compound, theory, remark, log10 of the pseudo-first-order rate constant in s⁻¹ at 100 Pa of co-reactant and 200 °C, log10 of the pseudo-first-order rate constant in s⁻¹ at 100 Pa of co-reactant and 300 °C, log10 of the pseudo-first-order rate constant in s⁻¹ at 100 Pa of co-reactant and 400 °C
gas-phase reaction Ge(NEtMe)4 + H2O → Ge(NEtMe)3(OH) + HNEtMe, transition-state theory on ωB97M-V//PBE0-D3(BJ), not checked against measurements; the barrier from the reactants' complex may be much higher, -6.0, -4.6, -3.5